Calculated properties

alpha-quartz silica (P3₂21), Cd_{Si} center, charge +2, spin 2, about C2 symmetry, nucleus: Si with 4 O at 1.60 to 1.63 Å, 3.44 Å from the atom with the most spin, mean of 2 alike by HSE06 (remark: a lower, rearranged state exists; the ground state is unsure; the isotropic part lacks core polarization) => ²⁹Si principal hyperfine coupling constant (smallest in magnitude) 0.65 MHz, middle principal silicon-29 HFC value by magnitude 1.05 MHz, ²⁹Si HF tensor principal value Aii (largest in magnitude) 1.14 MHz
MgO (magnesium oxide), Hᵢ–Al_{Mg} center, charge 0, Cs symmetry, local vibrational mode: the 3rd highest of 4 by r2SCAN => harmonic vibrational wavenumber 1499 cm⁻¹, harmonic vibrational frequency (78-site supercell, single k-point) 1523 cm⁻¹, harmonic vibrational frequency of the deuterated defect (H → D) 1089 cm⁻¹, harmonic frequency ω with an O atom 1.79 Å away from the defect's Al labeled as ¹⁸O instead of ¹⁶O 1497 cm⁻¹
GaP (gallium phosphide), Pd_{Ga} center, charge 0, spin 3/2, about Td symmetry, nucleus: P with 1 Pd at 2.36 Å and 3 Ga at 2.36 Å, 2.36 Å from the atom with the most spin, mean of 4 alike by r2SCAN on HSE06 geometries (remark: the ground state is unsure) => net spin within the atom's Voronoi cell 0.307 electrons
polar orthorhombic Hf₀.₅Zr₀.₅O₂ (space group 29) with cation-site Ba at 6.25% and compensating O vacancies on 3.12% of the O sublattice, (001) film at 0% biaxial strain, one quasi-random Hf15Zr15Ba2O62 cell, uniform polarization reversal through the tetragonal structure by HSE06 on r2SCAN+rVV10 geometries (remark: not checked against measurements; the tetragonal structure is distorted; the reversed state isn't stable) => kinetic barrier to reach the tetragonal polymorph 36.0 meV per formula unit
amorphous phase of In-Ga-Zn-O with 10:1:1 cation stoichiometry, O atom (bonded to 3 In; 2.96 Å from the defect) at an O vacancy holding one H (charge +1; as H on metal; the missing O was bonded to 4 In; nearest metals In at 2.1 Å, In at 2.1 Å, In at 2.5 Å, In at 2.9 Å and Zn at 3.7 Å) by r2SCAN (remark: not checked against measurements; a learned potential made the glass; without the cell's charged background, about 0.2 eV higher per unit of positive charge; with the core hole its sign may differ) => O 1s binding energy shift without final-state effects, relative to the O average in the defect-free film -0.05 eV, initial-state O 1s core-level binding energy shift relative to the same atom in the defect-free structure 0.22 eV
Ru(CH3)Cp(CO)2 adsorbed on Ru(0001) precovered with 10.1 O per nm², 1.59 nm² cell by rev-vdW-DF2 (remark: this method missed its lab check on clean surfaces) => adsorbate binding energy (negative = attractive) -1.24 eV
beta-gallium(III) oxide, Li_{Ga}–F_{O} center, charge 0, spin 1/2, on the Ga site with 4 O at a mean 1.84 Å and the O site with 3 Ga at a mean 1.91 Å, about C1 symmetry, nucleus: Ga with 4 O at 1.83 to 1.86 Å, 3.33 Å from the atom with the most spin by r2SCAN on HSE06 geometries => nuclear quadrupole coupling constant (NQCC) of gallium-69 15.7 MHz, net spin within the atom's Voronoi cell -0.002 electrons
rutile tin dioxide, Au_{Sn} center, in its lowest form at each charge by DD-r2SCAN (remark: not checked against measurements) => minimum principal component of the elastic dipole tensor, charge state +1, Fermi level at the valence band maximum (positive for expansion) -8.1 eV, middle eigenvalue of the elastic dipole tensor, charge state +1, EF at the valence band maximum (positive for lattice expansion) -3.5 eV, P_max(q = +1, EF = E_VBM), largest eigenvalue of the elastic dipole tensor (positive = expansion) -2.7 eV
uncovered (111) face of rhodium, reacted HI (split into I (on Rh) and H (on Rh)), coverage 1.01 per nm² by r2SCAN on r2SCAN+rVV10 geometries (remark: other products may be lower) => post-adsorption work function φ 4.86 eV
amorphous gallium-zinc oxide (5:1 Ga:Zn), O atom (bonded to 3 Ga; 3.01 Å from the defect) at an O vacancy holding two H (charge +2; as one H on metal and a hydroxyl; the missing O was bonded to 2 Ga and 1 Zn; nearest metals Ga at 1.8 Å, Ga at 2.1 Å, Zn at 2.5 Å, Ga at 2.9 Å and Ga at 3.1 Å) by r2SCAN (remark: not checked against measurements; a learned potential made the glass; without the cell's charged background, about 0.2 eV higher per unit of positive charge; with the core hole its sign may differ) => O 1s binding energy shift without final-state effects, relative to the O average in the defect-free film 0.67 eV, initial-state O 1s core-level binding energy shift relative to the same atom in the defect-free structure 0.06 eV
encounter complex in the gas-phase protolytic reaction of WO(CH₃O)F₃ with CH₃OH yielding WO(CH₃O)₂F₂ and HF, singlet by r2SCAN-D4//ωB97X-D3(BJ) (remark: not checked against measurements) => relative enthalpy at 298 K (vs. separated reactants) -78.6 kJ mol⁻¹
Si(100)-(2×1) with coadsorbed NH₂ and H (one pair per dimer, all NH₂ along one edge of the dimer row), band of the bend of SiH bonded to three Si (2 modes per cell) at the reacting site after the step N-H* + Hf(NEtMe)4 → N-Hf(NEtMe)3* + HNEtMe, 1.2 nm² cell by r2SCAN+rVV10 (remark: not checked against measurements; the product may have lower forms) => surface-normal component of the infrared intensity per cell 0.7 km/mol
elementary step *HCHO → *CH₂ + *O on Ir(111) in the presence of 1.9 adsorbed MeCp per nm², 1.61 nm² cell by r2SCAN+rVV10//rev-vdW-DF2 (remark: the same calculation in rev-vdW-DF2 missed its lab check on clean surfaces' barriers) => energy barrier for the surface reaction from the adsorbed initial state 1.01 eV
GaAlAs2 (P-4m2) with Mg on 6.25% of the Ga sites (6.8×10²⁰ cm⁻³), ordered alloy, periodic array of neutral dopants, at the undoped r2SCAN lattice, no spin-orbit coupling by LAK on r2SCAN geometries (remark: the same calculation in HSE06 missed its lab check) => calculated bandgap shift of the undoped host with the same number of holes and a uniform compensating background 0.009 eV, optical gap widening in a charged cell of the undoped host with as many holes and a uniform negative background 0.226 eV, conductivity effective mass of the undoped host with an equal hole concentration in jellium 0.500 m_0, unscreened Drude plasma frequency of the pure host with equivalent jellium-compensated hole doping 1.37 eV
reaction TiCp2* → Ti(cyclo[CCHCHCHCH])(Cp)* + H* on Si/Ti-terminated Ti5Si3(0001) by rev-vdW-DF2 (remark: this method puts whole depositions too far uphill; the program warned about an electronic state; an adsorbate's ring lies on the surface, and has nearly left its metal) => ΔrE for separately adsorbed species -1.16 eV
V_As near the Al₂O₃/As-terminated In₀.₅Ga₀.₅As(001) interface, 9.7 Å into the In0.5Ga0.5As from interface 1, the upper As-terminated (001) face of In0.5Ga0.5As against Al2O3, at a site bonded to 2 Ga + 2 In, Fermi level at the VBM of In0.5Ga0.5As, against grey As by HISS (remark: one site in one model; not checked against measurements) => E_f (q = +3) 2.60 eV, E_f (q = +2) 2.74 eV, E_f (q = +1) 2.32 eV, E_f (q = 0) 3.30 eV, E_f (q = -2) 5.63 eV